We ran r²SCAN+rVV10 on Pnnm PtGe2(101) on Fm-3m TaN(100) and found that its W_sep is 2.32 J m-2, its shortest distance across the interface is 2.47 Å and its junction contact potential is 1.37 eV.
When trigonal Sb2Te(0001)/hexagonal ruthenium(0001), fit 3 is calculated with r²SCAN+rVV10, the W_sep is 1.95 J m-2, the shortest distance across the interface is 2.53 Å and the junction contact potential is -0.488 eV.
We ran r²SCAN+rVV10 on monoclinic CaGa4O7(20-1)/hexagonal molybdenum diselenide (0001) and found that its W_sep is 0.389 J m-2, its shortest distance across the interface is 2.93 Å and its interfacial dipole is 0.373 eV.
We ran r²SCAN+rVV10 on rock-salt holmium monosulfide (100)/rock-salt magnesium oxide (100) (remark: this method failed a lab check: work of separation) and found that its W_sep is 0.520 J m-2.